Calculated properties

* Cu(111) (clean surface), C atom (bonded to H, 2 C and Ru; one of 5 alike) of intact adsorbed RuCpEt(CO)2, coverage 1.14 per nm²: r²SCAN+rVV10 length of the C–H bond 1.08 Å, minimum C–C bond length 1.42 Å, upper end of the C–C bond-length range 1.44 Å, length of the C–Ru bond 2.19 Å, height above the topmost non-hydrogen atom of the adsorbate-free surface 4.5 Å
* aqueous Sc-O scission with H₃PO₄ as the etching species (ScF₂(H₂O)-OSc(OH)₂(H₂O) cluster for Sc₂O₃), 3 further explicit waters, etchant at 1 mol/L, an alternative to the lowest path found, a path on which the metal first binds the new group: LC-ωPBE-D3(BJ)/SMD//B3LYP-D4 (remark: this method missed its lab check; the metal has fewer neighbors than in many solids, so may react far more easily than its film; the metal may hold too few waters; ωB97M-V's barriers on metals are below measured ones; forms with a further bridge, which can be much lower, were left out) ΔG‡(25 °C, largest rise from reactants or any earlier minimum) 46.4 kJ/mol
* the gas-phase abstraction Sc(Me-amd)Cp2 + H → Sc(CH3NC(CH2)NCH3)Cp2 + H2, Me-amd: N,N'-dimethylacetamidinate: r²SCAN-D4//ωB97X-D3(BJ) (remark: the same calculation in ωB97M-V missed its lab check on transition metals' reaction enthalpies) H(products) − H(reactants) at 298 K -50.3 kJ/mol
* MgO (Fm-3m), Sc on Mg's site next to a vacancy of Mg, charge +1, spin 1, about C2v symmetry, nucleus: Mg with 6 O at 2.06 to 2.12 Å, 2.12 Å from the atom with the most spin: HSE06 (remark: HSE06, which gave the structure, may spread the hole too far; the isotropic part lacks core polarization) ²⁵Mg A-tensor eigenvalue closest to zero 1.74 MHz, intermediate-magnitude principal value of the ²⁵Mg hyperfine tensor 1.79 MHz, largest-magnitude principal value of the ²⁵Mg hyperfine tensor 2.07 MHz
* hydroxylated α-cristobalite SiO₂(101) (single silanols, 4.9 OH/nm²), reaction O-SnCl3* + NH3 → O-SnCl2(NH2)* + HCl (co-reactant's ligand exchange; following O-H* + SnCl4 → O-SnCl3* + HCl; the grafted Sn is bonded to one O of the surface), 1.63 nm² cell: r²SCAN+rVV10 product bond length r(Sn–N) for the newly formed bond 2.01 Å, product bond length r(H–O) for the newly formed bond 0.98 Å
* metathesis reaction Si(CH₂CH₃)(CH₃)₃ + Zn(C₂H₅)₂ → Si(CH₂CH₃)₂(CH₃)₂ + Zn(C₂H₅)(CH₃) in the gas phase: ωB97X-D3(BJ) entropy of activation at 298 K and 1 bar (singlet pathway, from separated reactants) -216.5 J/(mol K), ZPVE term in the enthalpy barrier for the singlet channel with respect to infinitely separated reactants 6.1 kJ/mol
* amorphous mixed oxide of indium, gallium and zinc in the atomic proportions 1:2:1, Ga atom (bonded to 4 O; 2.41 Å from the defect) at interstitial H (charge -1; as a hydroxyl; nearest metals Ga at 2.3 Å, Ga at 2.4 Å, In at 2.5 Å, Ga at 2.6 Å and In at 2.9 Å): r²SCAN (remark: not checked against measurements; a learned potential made the glass; metals trap two of the electrons, and in HSE06 such forms are almost never as stable as charge +1; includes a lasting rearrangement of the glass; without the cell's charged background, about 0.2 eV higher per unit of positive charge; with the core hole its sign may differ) Ga 1s binding energy shift without final-state effects, relative to the Ga average in the defect-free film 0.00 eV, initial-state ΔBE(Ga 1s) vs. the same atom without the defect 0.07 eV
* hydroxylated α-Al2O3(0001), with 15.3 bridging OH per nm², O atom (in CH3AlClO3; bonded to H and O; accepting an H bond from O, donating an H bond to Cl) of the adsorbed product of the step O-AlMeCl* + O3 → O-AlCl(CH2-OOOH)* (earlier: AlMe2Cl monomer binds at O-H and loses Me as CH4), coverage 0.73 per nm²: HSE06 ΔSCF on r²SCAN+rVV10 geometries (remark: its lab check passed, but had no case like this; the product may have lower forms; less sure, as electrons probably drifted into a level that the hole pulls down) O 1s core-level binding energy (CLBE, from the surface's pre-adsorption vacuum level, aligned to one measured peak) 537.34 eV, O 1s binding energy shift relative to the substrate peak 3.18 eV
* Ru₂Al₃ (I4/mmm), freestanding (110) thin film (t = 0.44 nm), 2 atomic layers, 300 K, current along [1-1-1]: PBEsol on rescaled r²SCAN geometries (remark: not checked against measurements; functionals differ widely on its moments) width-normalised Sharvin conductance G_Sh/W 3.36 G₀/nm, Sharvin conductance per unit cross section G_Sh/A 0.599 ×10¹⁵ S/m², ballistic conductance per area normalized to the bulk value 1.81, conductivity ratio σ/σ_bulk assuming equal, constant relaxation times 1.38
* Mg-alloyed rock-salt SrO containing 1 Mg in place of Sr per 16 formula units, stress-free, space group R3m, pseudocubic axes a ≤ b ≤ c: r²SCAN+rVV10 (remark: not checked against measurements; includes local shifts around the defects) polar displacement parallel to a averaged over strontium sites 0.025 Å, site-averaged Sr polar displacement δ_b 0.025 Å, c component of the average Sr polar displacement 0.025 Å, polarization estimated from nominal ionic charges 6.5 μC/cm²
* rutile GeO₂ (P4₂/mnm), substitutional As impurity at the Ge site neighboring a substitutional Si impurity at the Ge site, charge +1, atom: O with 1 As at 1.84 Å, 1 Ge at 1.92 Å and 1 Si at 1.93 Å, 1.8 Å from the defect: HSE06 ΔSCF on r²SCAN geometries (remark: such values missed their lab check) O 1s core-electron binding energy shift (ΔCEBE) relative to the pristine lattice 0.67 eV
* reaction Ni(tmeda)Cl2* → NiCl2* + tmeda* on Al/Ni-terminated NiAl(110) precovered with 11.0 H per nm², 1.64 nm² cell, tmeda: tetramethylethylenediamine: r²SCAN+rVV10//rev-vdW-DF2 (remark: the same calculation in rev-vdW-DF2 missed its lab check on clean surfaces' barriers; any barrier to entering the layer is left out; only an estimate, as no saddle converged; may be bound too weakly, as this method favours another spin) energy of the activated complex relative to the reactant in the gas phase -0.92 eV
* anatase (TiO₂), substitutional F impurity at the O site neighboring a substitutional N impurity at the O site, charge +1, spin 1/2, about Cs symmetry, nucleus: O with 3 Ti at 1.91 to 2.00 Å, 2.79 Å from the atom with the most spin, mean of 2 alike: PBEsol on HSE06 geometries (remark: this charge is never the stable one) isotropic hyperfine parameter a for ¹⁷O -7.78 MHz, axial component of the ¹⁷O hyperfine tensor, (A∥ − A_iso)/2 -6.59 MHz, ¹⁷O quadrupolar coupling constant C_Q -0.69 MHz, Voronoi atomic spin population ρ 0.043 electrons
* the reaction Ru(cyclo[C(C(CH3)2)CHCHC(CH3)CHCH])(tmm)* → Ru(tmm)* + cyclo[C(C(CH3)2)CHCHC(CH3)CHCH]* on Ru(0001), tmm: trimethylenemethane: harmonic transition-state theory on RPBE//rev-vdW-DF2 (remark: an adsorbate's ring lies on the surface, and has nearly left its metal) log10 k_fwd (s⁻¹) at 200 °C 1.4, log10 k_fwd (s⁻¹) at 300 °C 3.3, log10 k_fwd (s⁻¹) at 400 °C 4.6
* *H₂O₂ → *OOH + *H on Rh(111) predosed with oxygen to 11.9 atoms nm⁻², 1.01 nm² cell: harmonic transition-state theory on r²SCAN+rVV10//rev-vdW-DF2 (remark: the same calculation in rev-vdW-DF2 missed its lab check on clean surfaces' barriers; the layer rearranges into a higher form than its reference, and a lower one may exist; an adsorbed state may be short-lived; the slab's lower magnetic state isn't used) log10 of the backward rate constant in site⁻¹ s⁻¹ at 300 °C and unit coverages 11.4
* shorted capacitor of tetragonal (P4mm) PbTiO3 (001) between Ru(0001) electrodes, 11 cation planes thick, ending in TiO2, hcp Ru strained to fit the film, abrupt single-domain model, at the interface that the polarization points away from: r²SCAN+rVV10 (remark: not checked against measurements) distance between the film's outermost cation plane and the first electrode plane 2.54 Å, interface-plane rumpling on the electrode side 0.25 Å, net Bader charge on the half of the electrode adjacent to the interface 3.04 e/nm², avg. Bader charge, outermost film O -1.14 e, maximum O–cation rumpling at the film's termination (positive for O outward) 1.00 Å
* SiHCl3 adsorbed on Ni/Si-terminated NiSi(010) (axes b < a < c): r²SCAN+rVV10//rev-vdW-DF2 (remark: the same calculation in rev-vdW-DF2 missed its lab check on binding energies; some starts fell apart, so it may be short-lived) harmonic ΔG_ads at 200 °C, 10 Pa 0.04 eV, harmonic ΔG_ads at 300 °C, 10 Pa 0.30 eV, harmonic ΔG_ads at 400 °C, 10 Pa 0.56 eV
* w-AlN, substitutional Si impurity at the Al site neighboring a substitutional Si impurity at the Al site, charge 0, C1 but nearly Cs symmetry, local vibrational mode: the 2nd highest of 2, mostly of atoms other than the defect's Si and Si, in a phonon gap: HSE06 at r²SCAN's lattice (remark: its lab check passed, but had no case like this) harmonic frequency ω 606 1/cm
* O-doped layered hexagonal AlN, held flat, with O on 6.25% of anion sites and 2.08% of cation sites vacant for compensation, clamped to the wurtzite phase's (0001) plane at -2% biaxial strain, Al47N45O3 cell: r²SCAN+rVV10 (remark: the same calculation in HSE06 missed its lab check) computed bandgap (counting any defect levels) 4.38 eV
* gaseous AlF3(py), name: trifluoro(pyridine)aluminium: G0W0@ωB97X-D3(BJ)//ωB97X-D3(BJ) (remark: not checked against measurements) vertical ionization energy from occupied level 14 (counted from the HOMO, degenerate levels as one) 17.5 eV, vertical ionization energy from occupied level 15 (counted from the HOMO, degenerate levels as one) 17.7 eV, vertical ionization energy from occupied level 16 (counted from the HOMO, degenerate levels as one) 19.4 eV, vertical ionization energy from occupied level 17 (counted from the HOMO, degenerate levels as one) 22.1 eV, vertical ionization energy from occupied level 18 (counted from the HOMO, degenerate levels as one) 25.7 eV, vertical ionization energy from occupied level 19 (counted from the HOMO, degenerate levels as one) 26.7 eV
* gaseous Ir(hfac)(CO), name: carbonyl(hexafluoroacetylacetonato)iridium: binary-encounter-Bethe (BEB) theory on G0W0 levels//ωB97X-D3(BJ) (remark: not checked against measurements) k_ion (Maxwellian electrons, k_BT = 2 eV) 7.7e-16 m³/s, k_ion (Maxwellian electrons, k_BT = 3 eV) 5.1e-15 m³/s, k_ion (Maxwellian electrons, k_BT = 5 eV) 3e-14 m³/s, k_ion (Maxwellian electrons, k_BT = 10 eV) 1.6e-13 m³/s
* reaction SiH3N(CH3)2* → N(CH3)2* + SiH3* on Si-terminated CoSi2(111) precovered with 2.7 Me-amd per nm², 1.49 nm² cell, Me-amd: N,N'-dimethylacetamidinate: r²SCAN+rVV10//rev-vdW-DF2 (remark: the same calculation in rev-vdW-DF2 missed its lab check on clean surfaces' barriers; the layer has a lower arrangement that the search missed; the layer rearranges into a higher form than its reference, and a lower one may exist; only an estimate, as no saddle converged) energy of the activated complex relative to the reactant in the gas phase 0.62 eV
* monoclinic HfO2 (P21/c), interstitial Ag, charge +2, spin 1/2, about Ci symmetry, nucleus: O with 1 Ag at 2.07 Å and 3 Hf at 2.17 to 2.20 Å, 2.07 Å from the atom with the most spin, mean of 2 alike: DD-PBE0 on HSE06 geometries isotropic hyperfine parameter a for ¹⁷O -38.0 MHz, axial component of the ¹⁷O hyperfine tensor, (A∥ − A_iso)/2 -25.4 MHz, ¹⁷O quadrupolar coupling constant C_Q -4.30 MHz, Voronoi atomic spin population ρ 0.145 electrons
* RhSi (Pnma), V_Rh–He complex, He next to 6 Si and 4 Rh: r²SCAN+rVV10 on rescaled r²SCAN geometries (remark: not checked against measurements) interstitial He–vacancy binding energy without zero-point correction (positive = attractive) 2.24 eV, E_b(He–vacancy) for interstitial He (positive = bound, incl. r²SCAN ZPE) 2.27 eV